DFT results

* NH<sub>3</sub> adsorbate on the clean (10-10) surface of ruthenium, intact molecule, surface coverage 1.09 nm^-2: rev-vdW-DF2 shortest N-Ru bond length between adsorbate and surface 2.19 Å